Calculated properties

According to DFT (LDA), F-doped rutile TiO₂ with 4 F replacing O and 1 Ti vacancy per 16 formula units (energetically most favorable arrangement found, stress-free (P1), referred to the ideal rutile cell with a ≤ b) (remark: not checked against measurements; undoped rutile TiO2 comes out much too soft; includes local shifts around the defects) has an average Ti polar off-centering along a of 0.011 Å, an average polar shift of Ti in the b direction of 0.030 Å and a mean polar off-centring of titanium along the c axis of 0.017 Å.
At the r²SCAN+rVV10 level, perovskite SrTiO3 with 2 N for O and 1 O vacancy in 4 formula units (lowest arrangement found, stress-free, space group P1, pseudocubic axes a ≤ b ≤ c) (remark: not checked against measurements; omits the quantum motion that keeps real SrTiO3 non-polar; includes local shifts around the defects) shows an average Ti polar off-centering along a of 0.003 Å, an average polar shift of Ti in the b direction of 0.082 Å and a mean polar off-centring of titanium along the c axis of 0.015 Å.